Computed values

Task: estimate the DFT-r2SCAN result for Nb2In (P21/m).
Answer: cell parameter a 3.521 Å, cell parameter along the b axis 4.670 Å, lattice constant c 7.174 Å, density 8.731 g cm⁻³, average nearest-neighbor distance ⟨dNN⟩ 2.860 Å and average distance between Nb and its 10 nearest neighbours 2.957 Å

Q: What does DFT-HSE06 give for B8 MgTe?
A: The cell parameter a is 4.198 Å and the lattice constant c is 6.838 Å.